| Formula | Case | Functional | Remark | Quadrupole coupling C_Q of ¹⁷O [MHz] | Field-gradient asymmetry η |
|---|---|---|---|---|---|
| low-density amorphous InGaZnO4 (5.53 g/cm³) | O atom (bonded to 2 In and 1 Ga; 3.38 Å from the defect) at an O vacancy holding two H (charge 0; as two H on metals; the missing O was bonded to 3 In and 1 Ga; nearest metals Ga at 1.9 Å, In at 2.3 Å, In at 2.4 Å, In at 2.8 Å and In at 3.6 Å) | r2SCAN | such values missed their lab check; a learned potential made the glass; includes a lasting rearrangement of the glass | 5.08 | 0.69 |